Computed values

1. amorphous InGaZnO4, O atom (bonded to 3 Ga; 2.50 Å from the defect) at an O vacancy (charge +2; the missing O was bonded to 1 Ga and 2 Zn; nearest metals Zn at 2.2 Å, Ga at 2.5 Å, Zn at 2.8 Å, Ga at 3.1 Å and Ga at 3.5 Å): r²SCAN (remark: such values missed their lab check; a learned potential made the glass) ¹⁷O QCC (C_Q) 4.24 MHz, asymmetry parameter of the nuclear quadrupole interaction 0.75